First-principles data

With PET-OMAD-S (machine-learned potential), we obtain for fluorite-type CoSi2 (Fm-3m) (+0.75% biaxial strain in the (001) plane) (remark: without LO-TO splitting) a highest-frequency Γ mode without LO–TO splitting of 337 cm^-1.